| Crystal | Space group | Case | Functional | Remark | Result |
|---|---|---|---|---|---|
| η-AuSn4 | Ccce | (001) face, 6.5 Å film | PBEsol | doubtful | density of states N(E) averaged over approximately E_F ± 0.2 eV 0.559 states/eV per atom |
| LaCu2F6 | C2/m | (110) face, 11.1 Å film | r2SCAN | - | density of states N(E) averaged over approximately E_F ± 0.2 eV 0.431 states/eV per atom; spin polarization near E_F -100 %; maximum site-projected spin moment 0.452 μB |
| SnPt3S8 | P-3m1 | - | HSE06+D3 | - | volume 19.9 Å3/atom |
| Np2Ni2In | P4/mbm | (100) surface, 7.0 Å film | PBEsol | not the ground state | average nearest-neighbor distance ⟨d_NN⟩ 2.578 Å; slab thickness d between the centres of the outermost atoms 5.493 Å; shortest interatomic distance 2.485 Å |